First-principles data

bare Al(111) slab, surface Al atom (bonded to 7 Al, and to Cl of the adsorbate; 0.3 Å above the adsorbate-free surface's top heavy atom; one of 2 alike) beside intact adsorbed Si2Cl6, adsorbate coverage of 0.91 per nm²; RPBE ΔSCF on r2SCAN+rVV10 geometries (remark: its lab check passed, but had no case like this; partly dissociated, with a bond stretched by over 18%; at best metastable, as a reacted form is lower); binding energy of the Al 2p3/2 photoemission line (zero at the Fermi level, calibrated using one measured line) 73.09 eV; Al 2p3/2 relative binding energy (substrate line set to zero) 0.45 eV